First-principles data

- intermetallic Mn2CoGa in F-43m, Bi_Ga, 1 in 8: MS1 (remark: doubtful: the run may have ended in a false, metastable or unconverged electronic or spin state) density of states within about 0.4 eV of the Fermi level 0.429 states/eV per atom, spin polarisation near the Fermi level 7.98 %, net spin moment of the cell 66 μB, largest spin moment on one atom 3.639 μB